Calculated properties

t-HfO2:Ni (P42/nmc) with 6.25% Ni on the cation sublattice and 3.12% charge-compensating V_O on the O sublattice, cell and ions relaxed to zero stress, single Hf30Ni2O62 SQS cell | r2SCAN+rVV10 (remark: not checked against measurements; the tetragonal cell is distorted, and is tetragonal only on average) | pseudocubic lattice parameter, shortest axis: 5.050 Å | intermediate pseudo-cubic cell parameter: 5.058 Å | longest cell edge in the pseudocubic setting: 5.132 Å
antipolar orthorhombic Pbca ZrO2 with a scandium cation fraction of 6.25% and a compensating oxygen-vacancy concentration of 1.56% of O sites, polar-phase (001) in-plane lattice, ε_∥ = -2%, this phase in its lowest-energy epitaxial orientation, single quasirandom Zr30Sc2O63 supercell | LDA (remark: not checked against measurements) | pseudocubic lattice parameter, shortest axis: 4.915 Å | intermediate pseudo-cubic cell parameter: 5.097 Å | longest cell edge in the pseudocubic setting: 5.213 Å
monoclinic (P21/c) ZrO2 with Ag on 6.25% of the cation sites and compensating vacancies on 4.69% of the O sites, stress-free, one quasi-random Zr30Ag2O61 cell | r2SCAN+rVV10 (remark: not checked against measurements) | pseudocubic lattice parameter, shortest axis: 5.141 Å | intermediate pseudo-cubic cell parameter: 5.216 Å | longest cell edge in the pseudocubic setting: 5.320 Å
monoclinic (P21/c) Hf0.5Zr0.5O2 with Y on 12.5% of the cation sites, Ti on 6.25% of the cation sites and compensating vacancies on 3.12% of the O sites, stress-free, one quasi-random Hf13Zr13Y4Ti2O62 cell | HSE06 (remark: not checked against measurements) | pseudocubic lattice parameter, shortest axis: 5.186 Å | intermediate pseudo-cubic cell parameter: 5.203 Å | longest cell edge in the pseudocubic setting: 5.321 Å
antipolar orthorhombic (Pbca) HfO2 with Dy on 12.5% of the cation sites and compensating vacancies on 3.12% of the O sites, stress-free, one quasi-random Hf28Dy4O62 cell | LDA (remark: not checked against measurements) | pseudocubic lattice parameter, shortest axis: 5.000 Å | intermediate pseudo-cubic cell parameter: 5.063 Å | longest cell edge in the pseudocubic setting: 5.197 Å
HfO2 (Pca2₁), coherent with the (001) plane of the polar phase at +2% biaxial strain, in its own most stable orientation | r2SCAN+rVV10 (remark: not checked against measurements) | pseudocubic lattice parameter, shortest axis: 4.958 Å | intermediate pseudo-cubic cell parameter: 5.119 Å | longest cell edge in the pseudocubic setting: 5.336 Å
Pca2₁ ZrO2 with 6.25% Al on cation sites, compensated by vacancies on 1.56% of O sites, polar-phase (001) in-plane lattice, ε_∥ = -2%, this phase in its lowest-energy epitaxial orientation, single quasirandom Zr30Al2O63 supercell | r²SCAN (remark: not checked against measurements) | pseudocubic lattice parameter, shortest axis: 4.953 Å | intermediate pseudo-cubic cell parameter: 5.171 Å | longest cell edge in the pseudocubic setting: 5.293 Å
vacancy-compensated Ca-doped HfO2 (monoclinic, P21/c) with 3.12% Ca on cation sites and 1.56% vacancies on O sites, polar-phase (001) in-plane lattice, ε_∥ = +1%, this phase in its lowest-energy epitaxial orientation, single quasirandom Hf31CaO63 supercell | r²SCAN (remark: not checked against measurements) | pseudocubic lattice parameter, shortest axis: 5.084 Å | intermediate pseudo-cubic cell parameter: 5.252 Å | longest cell edge in the pseudocubic setting: 5.303 Å
t-ZrO2:Gd (P42/nmc) with 12.5% Gd on the cation sublattice and 3.12% charge-compensating V_O on the O sublattice, polar-phase (111) in-plane lattice, ε_∥ = 0%, this phase in its lowest-energy epitaxial orientation, single quasirandom Zr28Gd4O62 supercell | r2SCAN+rVV10 (remark: not checked against measurements; the tetragonal cell is distorted, and is tetragonal only on average) | pseudocubic lattice parameter, shortest axis: 5.158 Å | intermediate pseudo-cubic cell parameter: 5.164 Å | longest cell edge in the pseudocubic setting: 5.166 Å
t-phase HfO2 (P42/nmc) doped with 3.12% Ta (cation-site basis) and 1.56% N (anion-site basis), cell and ions relaxed to zero stress, single Hf31TaO63N SQS cell | PBEsol (remark: not checked against measurements; the tetragonal cell is distorted, and is tetragonal only on average) | pseudocubic lattice parameter, shortest axis: 5.052 Å | intermediate pseudo-cubic cell parameter: 5.081 Å | longest cell edge in the pseudocubic setting: 5.198 Å
monoclinic (P21/c) HfO2 with Ba on 3.12% of the cation sites and compensating vacancies on 1.56% of the O sites, clamped to the polar phase's (111) plane at -1% biaxial strain, in its own lowest orientation, one quasi-random Hf31BaO63 cell | r²SCAN (remark: not checked against measurements) | pseudocubic lattice parameter, shortest axis: 5.075 Å | intermediate pseudo-cubic cell parameter: 5.161 Å | longest cell edge in the pseudocubic setting: 5.403 Å
monoclinic (P21/c) ZrO2 with Ba on 3.12% of the cation sites and compensating vacancies on 1.56% of the O sites, clamped to the polar phase's (001) plane at +2% biaxial strain, in its own lowest orientation, one quasi-random Zr31BaO63 cell | PBEsol (remark: not checked against measurements) | pseudocubic lattice parameter, shortest axis: 5.154 Å | intermediate pseudo-cubic cell parameter: 5.161 Å | longest cell edge in the pseudocubic setting: 5.382 Å
P42/nmc-phase ZrO2 with 1.56% O-site vacancies left uncompensated, σ = 0, Zr32O63 supercell | PBEsol (remark: not checked against measurements) | pseudocubic lattice parameter, shortest axis: 5.067 Å | intermediate pseudo-cubic cell parameter: 5.067 Å | longest cell edge in the pseudocubic setting: 5.173 Å
tetragonal (P42/nmc) Hf0.5Zr0.5O2 with Y on 6.25% of the cation sites and compensating vacancies on 1.56% of the O sites, clamped to the polar phase's (001) plane at +3% biaxial strain, in its own lowest orientation, one quasi-random Hf15Zr15Y2O63 cell | r2SCAN+rVV10 (remark: not checked against measurements; the tetragonal cell is distorted, and is tetragonal only on average) | pseudocubic lattice parameter, shortest axis: 5.068 Å | intermediate pseudo-cubic cell parameter: 5.207 Å | longest cell edge in the pseudocubic setting: 5.420 Å
Hf0.5Zr0.5O2, tetragonal, S.G. P42/nmc, cation sites 12.5% La and 12.5% Ta, cell and ions relaxed to zero stress, single Hf12Zr12La4Ta4O64 SQS cell | HSE06 (remark: not checked against measurements; the tetragonal cell is distorted, and is tetragonal only on average) | pseudocubic lattice parameter, shortest axis: 5.145 Å | intermediate pseudo-cubic cell parameter: 5.163 Å | longest cell edge in the pseudocubic setting: 5.295 Å
vacancy-compensated Mg-doped HfO2 (monoclinic, P21/c) with 3.12% Mg on cation sites and 1.56% vacancies on O sites, cell and ions relaxed to zero stress, single Hf31MgO63 SQS cell | r2SCAN+rVV10 (remark: not checked against measurements) | pseudocubic lattice parameter, shortest axis: 5.096 Å | intermediate pseudo-cubic cell parameter: 5.173 Å | longest cell edge in the pseudocubic setting: 5.263 Å